r2SCAN predicts that hydrogen interstitial defect in a-In-W-O, In/W = 5/1 (charge state -1, H bonded to W (1.86 Å) and In (2.30 Å), closest O 2.37 Å away from H) (remark: a learned potential made the glass; this method's wavenumbers just missed their lab check) has a wavenumber of the stiffest harmonic H mode of 1549 cm^-1 and a Bader charge of H of -0.52 e.

r2SCAN predicts that interstitial H in amorphous In2O3 (in cells of 150 atoms) (H attached to In (1.80 Å) and a second In (1.83 Å), 2.32 Å from the closest O, charge state q = -1) (remark: a learned potential made the glass; this method's wavenumbers just missed their lab check) has a wavenumber of the stiffest harmonic H mode of 1763 cm^-1 and a Bader charge of H of -0.42 e.